Computed values

Task: estimate the HSE06@PBE result for a 2D slab of antimony tritelluride (Sb2Te3) (under an in-plane biaxial strain of +0.5%) (remark: doubtful: the step to a band edge, which was taken from another method's bands, may not hold here).
Answer: theoretical band gap 1.0 eV

Task: estimate the PBE+D3(BJ) result for Mo2WS6 [Cm] (uniaxial strain ∥ [010]: +1.5%, transverse dimensions constant) (remark: doubtful: the k-points may have missed a band edge, or a crossing of bands).
Answer: theoretical band gap 0.8 eV